## KCdI3 (Pm-3m)
PBEsol results
volume: 40 Å³/atom